orthorhombic ZnMnZrS₄ (Imma) by hybrid DFT (HSE06) -> calculated VBM–CBM gap 0.40 eV
tetragonal Mo₂AlSi₃ (P4mm) by DFT (r2SCAN) -> calculated VBM–CBM gap 0.00 eV
cubic Ba₂CrTaO₆ (Fm3̄m) by hybrid DFT (HSE06) -> calculated VBM–CBM gap 4.00 eV
monoclinic TlZnInBr₄ (P2₁/m) by hybrid DFT (HSE06) -> calculated VBM–CBM gap 3.65 eV
tetragonal Ce₄ThN₅ (I4/m) by DFT (r2SCAN) -> calculated VBM–CBM gap 0.00 eV
rhombohedral Ce₅Gd₂O₁₃ (R3m) by DFT (r2SCAN) -> calculated VBM–CBM gap 1.54 eV
monoclinic Li₂CaUSe₄ (P2/m) by hybrid DFT (HSE06) -> calculated VBM–CBM gap 2.28 eV
monoclinic Li₆BrCl₅ (C2/m) by DFT (r2SCAN) -> calculated VBM–CBM gap 6.75 eV
Na2LiNpCl8 (P2/m) by r2SCAN+rVV10 -> calculated VBM–CBM gap 0.55 eV
orthorhombic Ti₅Al (Cmmm) by DFT (r2SCAN) -> calculated VBM–CBM gap 0.00 eV
triclinic Ag₄Mo₂O₉ (P1̄) by hybrid DFT (HSE06) -> calculated VBM–CBM gap 0.00 eV
monoclinic Li₂SrCeCl₈ (P2/m) by hybrid DFT (HSE06) -> calculated VBM–CBM gap 2.61 eV
Sr2YScSe4 (P2/m) by r2SCAN+rVV10 -> calculated VBM–CBM gap 0.00 eV
orthorhombic UBrF₂ (Cmcm) by hybrid DFT (HSE06) -> calculated VBM–CBM gap 3.26 eV
monoclinic C₁₈H₁₂N₂NiS₂ (P2₁/c) by r2SCAN+rVV10 -> calculated VBM–CBM gap 0.91 eV
triclinic Ca₂PbSi₃O₉ (P1̄) by hybrid DFT (HSE06) -> calculated VBM–CBM gap 5.78 eV
tetragonal MnAs₂O₄ (P4₂/mbc) by hybrid DFT (HSE06) -> calculated VBM–CBM gap 3.32 eV
monoclinic Zn₃Ni₂Mn₄O₁₂ (C2/c) by hybrid DFT (HSE06) -> calculated VBM–CBM gap 1.62 eV
tetragonal Sc₂Ni₃P₄ (P4̄m2) by hybrid DFT (HSE06) -> calculated VBM–CBM gap 0.00 eV
NbCrB3 (Cmcm) by DFT (r2SCAN) -> calculated VBM–CBM gap 0.00 eV
tetragonal Zr₂SnSiTe₂ (P4̄m2) by hybrid DFT (HSE06) -> calculated VBM–CBM gap 0.00 eV
rhombohedral Cs₃Y₃PuO₈ (R3̄m) by r2SCAN+U -> calculated VBM–CBM gap 1.93 eV
rhombohedral potassium hexafluororuthenate(V) (R3̄m) by hybrid DFT (HSE06) -> calculated VBM–CBM gap 3.90 eV
trigonal CsYSnI₆ (P312) by hybrid DFT (HSE06) -> calculated VBM–CBM gap 3.43 eV